First-principles data

Calculations on GaAlBAs3 (C2221, #20) with r2SCAN yield a calculated direct gap Eg,dir of 1.541 eV.

Calculations on TlScCdF6 (P312, #149) (on the lattice of CsScCdF6) with r²SCANh yield a calculated direct gap Eg,dir of 6.291 eV.

Calculations on Sb4AlNAs4 (I-4, #82) (-1% uniaxial strain along [110]) with HSE06 (remark: doubtful) yield a calculated direct gap Eg,dir of 0.550 eV.

With r²SCAN+D3(BJ), we obtain for InAl3Se4 (P63mc) (at 4.5 GPa) a calculated direct gap Eg,dir of 2.301 eV.